Calculated properties

K2GeF2Cl4 (I4/mmm); PBEsol; static k value: 8.7
Ca2CN2F2 (P-3m1); B1WC; calculated minimum direct energy gap: 5.399 eV